Task: estimate the HISS result for a Pt-for-Zr substitution (Pt_Zr) in a sheet of HfZrSnSe6 (1/4 substitution).
Answer: calculated widest gap near the Fermi level 1.275 eV and calculated gap between filled and empty levels 1.275 eV

Task: estimate the DFT-LDA result for a P-for-As substitution (P_As) in ordered Sc5Sb1.5As1.5 (space group #189) (1/6 substitution) (remark: doubtful: it includes the strain energy of another functional's geometry).
Answer: substitution energy -0.1 eV

Q: What does vdW-DF2 give for a Bi-for-Sb substitution (Bi_Sb) (site 2 of 3) in GeSb3Se6 (space group #1) (1/9 substitution) (remark: doubtful: the cells may differ in a second way, such as a distortion that only some of them made, so their differences needn't come from the stated change)?
A: The density of states within about 0.4 eV of the Fermi level is 0.497 states/eV per atom.

Q: What does r2SCAN meta-GGA give for a neutral Ti antisite on the Ta site (Ti_Ta) in Ti6Ta2Mo (space group #147) (27-atom cell, μ_i = μ_i(pure element))?
A: The defect formation energy is -0.2 eV.